Computed values

- La₂OsAl₃ (space group R3̄m): r2SCAN total magnetic moment per atom 0.00 μ_B/atom
- Sr2ScSbO6 (space group Fm-3m): r2SCAN, of the electrons alone, at long wavelengths linear birefringence 0.000, index of refraction (n) 1.970